| Compound | Case | Functional | Remark | Dopant-induced linear strain normalized to dopant density [Å³] | Theoretical strain-only band gap change ΔE_g on doping [eV] |
|---|---|---|---|---|---|
| In2O3 (Ia-3) with Sc on 3.12% of the In sites (9.5×10²⁰ cm⁻³) | periodic array of neutral dopants, site beside 6 O, at the undoped r2SCAN lattice, site symmetry 2 | DFT-r2SCAN | not checked against measurements; another form is close in energy, and other methods may prefer it | -0.84 | 0.014 |